Ti4VSi3 in No. 140 by r2SCAN meta-GGA => compression modulus 162 GPa
GaHfS in No. 129 by r2SCAN meta-GGA => calculated E_gap 0.00 eV
hexagonal TlNiF3 by r2SCAN+U => spin splitting between the valence band edges 0.03 eV, spin splitting between the conduction band edges 0.04 eV
Sc2HfCo5B2 in No. 127 by r2SCAN meta-GGA => resistivity–mean free path product along the worst axis 77.7 ×10⁻¹⁶ Ω m², transport spin polarization Pt 23 %
Mg2Au8Ga in No. 71 by r2SCAN meta-GGA => CIELAB lightness L* 87, CIELAB red-green coordinate a* 1, b* 4, C* 4
Mg14AgGa in Amm2 by r2SCAN meta-GGA => ΔHf -0.01 eV atom⁻¹
MoPt6Ag in No. 123 by r2SCAN meta-GGA => orbital-resolved DOS at EF for Mo 4d (eV⁻¹ per Mo atom) 1.24, orbital-resolved DOS at EF for Pt 5d (eV⁻¹ per Pt atom) 0.73, orbital-resolved DOS at EF for Ag 4d (eV⁻¹ per Ag atom) 0.14
V2NiPt3 in No. 65 by r2SCAN meta-GGA => electric field gradient Vzz at V 3.74 ×10²¹ V/m², electric field gradient asymmetry η at the vanadium nucleus 0.01, unsigned quadrupole coupling constant (QCC) of V 4.70 MHz, highest NQR transition frequency for V 1.01 MHz, electric field gradient Vzz at Ni 1.89 ×10²¹ V/m², electric field gradient asymmetry η at the nickel nucleus 0.57
Sr2Pd4GeAs3 in No. 115 by r2SCAN meta-GGA => interband contribution to ε2 at 0.5 eV 65, interband contribution to ε2 at 0.75 eV 40, interband contribution to ε2 at 1 eV 29, interband contribution to ε2 at 1.25 eV 22, interband contribution to ε2 at 1.5 eV 16, interband contribution to ε2 at 2 eV 8.0
Cm2Tl3Pb3 in Pmmm by r2SCAN meta-GGA => Cm 6d PDOS at EF (states/eV/Cm atom) 0.50, Cm 5f PDOS at EF (states/eV/Cm atom) 0.18, orbital-resolved DOS at EF for Tl 6s (eV⁻¹ per Tl atom) 0.12, orbital-resolved DOS at EF for Tl 6p (eV⁻¹ per Tl atom) 0.32, orbital-resolved DOS at EF for Pb 6s (eV⁻¹ per Pb atom) 0.057, orbital-resolved DOS at EF for Pb 6p (eV⁻¹ per Pb atom) 0.40
Hf5CuPb3 in No. 193 by r2SCAN meta-GGA => average imaginary part of the interband relative permittivity (800–2500 nm) 29
LuNi2Ge2 in No. 139 by r2SCAN meta-GGA => compression modulus 135 GPa
Na3PrHo2Se6 in C2/m by r2SCAN+rVV10 shifted to the HSE06 gap (remark: 4f levels left out) => direct-transition absorption onset at α = 1 × 10⁴ cm⁻¹ 3.44 eV, calculated onset–gap separation (E_onset − E_gap) 0.85 eV, direct-transition absorption onset at α = 10 × 10⁴ cm⁻¹ 3.55 eV, α_direct at λ = 589 nm 0.00 per μm, ideal solar cell efficiency η (thickness L = 0.5 μm, direct absorption) 1.4 %
Ni4ZnAl3 in No. 123 by r2SCAN meta-GGA => orbital-resolved DOS at EF for Ni 3d (eV⁻¹ per Ni atom) 0.52, orbital-resolved DOS at EF for Zn 3d (eV⁻¹ per Zn atom) 0.011, orbital-resolved DOS at EF for Al 3p (eV⁻¹ per Al atom) 0.25
Np2O2Cl4F in No. 12 by r2SCAN+U => occupation n_3p per Cl atom 5.3, VBM-referenced center of mass of the occupied Cl 3p partial DOS -1.54 eV, occupation n_2p per F atom 5.4, VBM-referenced center of mass of the occupied F 2p partial DOS -4.14 eV
Rh6SnSb in No. 225 by r2SCAN meta-GGA => shear elastic modulus 98.3 GPa, Young's modulus (Y) 257 GPa, Poisson's ratio 0.31, calculated density 11.8 g/cm^3, incompressibility K 224 GPa, Ranganathan–Ostoja-Starzewski anisotropy index 0.39
CuCd(SeO3)2 in No. 14 by r2SCAN+U => E_above_hull 0.0 meV per atom, calculated density 5.00 g/cm^3
La6In2N in No. 225 by r2SCAN meta-GGA => C11 79.5 GPa, C12 23.4 GPa, C44 29.8 GPa
CaAg4 in No. 87 by r2SCAN meta-GGA => interband contribution to ε2 at 3 eV 3.4, interband contribution to ε2 at 5 eV 3.8
MgBr2·H2O in No. 62 by r2SCAN+rVV10 => VB1–VB2 splitting 0.00 eV
La3Cu3Zn in No. 63 by r2SCAN meta-GGA => interband contribution to ε2 at 3 eV 7.3, interband contribution to ε2 at 5 eV 5.9
FrWF6 in No. 15 by r2SCAN+U => W-projected spin moment magnitude from a calculation with spin-orbit coupling 0.43 μ_B, total spin moment M_spin with spin–orbit coupling (SOC) 0.96 μB per formula unit
AgCuOS in P21/m by r2SCAN meta-GGA => occupation n_4d per Ag atom 9.7, occupied Ag 4d band center relative to the Fermi level -3.70 eV, occupation n_3d per Cu atom 9.2, occupied Cu 3d band center relative to the Fermi level -2.86 eV, occupation n_2p per O atom 5.1, occupied O 2p band center relative to the Fermi level -4.17 eV
SrIr2As2 in No. 154 by r2SCAN meta-GGA => nearest-neighbour Ir–As distance 2.36 Å, nearest-neighbour Sr–As distance 3.17 Å